Computed values

When the Si PKA in silicon carbide (SiC) (P6₃mc) (4H, one of the symmetry-inequivalent sites, CN = 4 (C), 192-atom box, 0 K, E_PKA = 22.6 eV, directed toward a NN ~3° off the bond line, 3° to the closest NN direction, 109° to c, impact parameter b = 0.1 Å for C at 1.9 Å downrange, single run) is calculated with r²SCAN molecular dynamics, the final number of carbon vacancies (V_C) is 0.00, the final number of silicon vacancies (V_Si) is 0.00, the residual misplaced atom count (interstitial, shifted or anti-site) is 1, the number of replacement atoms (excluding antisites) is 1 and the final PKA displacement is 0.2 Å.